{"compound": "SnGeO4", "space_group": "P2/c", "method": "r²SCAN", "formation energy per atom [eV/atom]": -1.8}
{"compound": "LiNb2O5", "space_group": "P-1", "method": "r²SCAN", "magnetic moment [μB per atom]": 0.0}